Computed values

KLaAlF7 in P21/c, #14, without spin polarization by r2SCANh → V/N 13.7 Å³/atom
PaPo2 in P4/nmm, #129 by r2SCAN+rVV10 → calculated density 10.85 g/cc, cohesive energy (E_coh) 4.44 eV atom⁻¹, density of states at the Fermi energy 1.085 per eV per atom
La2ReO6 in P21/c, #14 by r2SCAN → computed energy gap 0.25 eV
TiVO3 in R3c, #161 by r2SCAN → total magnetic moment per atom 0.00 μB/atom